GGA-PBE predicts that monoclinic SnBaF6 (P2/m, monoclinic) has a calculated direct band gap of 1.027 eV.